Task: estimate the r2SCAN+rVV10 result for the band of the skeletal bend at CH bonded to two C and Ru (mixed with the antisymmetric Ru-C stretch of CH bonded to two C and Ru; the lower in wavenumber of 2 such; 2 modes per cell) at the reacting site after the step O-H* + RuCp2 → O-Ru(C5H5)* + CpH on α-cristobalite SiO2(101) with 4.9 single silanols per nm² (1.6 nm² cell) (remark: the product may have lower forms).
Answer: share of the named motion in the band 59 %

Task: estimate the r2SCAN+rVV10 result for the band of the bend of NH bonded to two Si (mixed with the antisymmetric Si-N stretch of NH bonded to two Si; the higher in wavenumber of 2 such; one mode per cell) at the reacting site after the step N-H* + MoCl5 → N-MoCl4* + HCl on β-Si3N4(0001) with NH2 and NH coverages of 6.0 and 6.0 nm⁻² (in-plane cell area of 1.5 nm²) (remark: the product may have lower forms).
Answer: share of the named motion in the band 79 %